Computed values

We ran LAK with a full core hole on r2SCAN geometries on an O atom (neighbours Ga at 1.86 Å (which has 4 O), Ga at 1.88 Å (4 O), Ga at 1.88 Å (4 O)) in melt-quenched amorphous InGaZnO4 (quench rate 3 K/ps) (quenched sample no. 3, free of defects, convolved with a 1 eV broadening function, energies calibrated on the observed peak of ZnO) (remark: not checked against measurements; a learned potential made the glass) and found that its maximum cross-section σ_max of the 1st of 2 O K-edge absorption peaks is 1.48 Mb and its O K-edge XAS peak cross-section (peak 2 of 2) is 1.17 Mb.